Calculated properties

| Formula | Case | Functional | Remark | ¹⁷O isotropic hyperfine coupling constant [MHz] | Smallest-magnitude principal component of the oxygen-17 hyperfine interaction [MHz] | ¹⁷O hyperfine principal value (intermediate in magnitude) [MHz] | ¹⁷O hyperfine principal value (largest in magnitude) [MHz] |
|---|---|---|---|---|---|---|---|
| InGaZnO4 (amorphous) | O atom (neighbours Ga at 1.82 Å (which has 4 O), Zn at 2.01 Å (4 O), In at 2.06 Å (4 O); 2.95 Å from the defect) at an O vacancy (charge +1; the missing O was bonded to 3 In and 1 Ga; nearest metals In at 2.1 Å, In at 2.2 Å, In at 2.3 Å, Ga at 2.3 Å and Ga at 3.3 Å) | LAK on r²SCAN geometries | not checked against measurements; a learned potential made the glass; it may ionize in a larger cell; this form is never the stable one in HSE06 | -35.7 | -27.2 | -27.6 | -52.2 |